{"compound": "tetragonal BaTiO3", "space_group": "P4mm", "method": "HSE06", "computed E_gap [eV]": 3.34, "measured": "band gap 3.2 eV (tetragonal, approximate)"}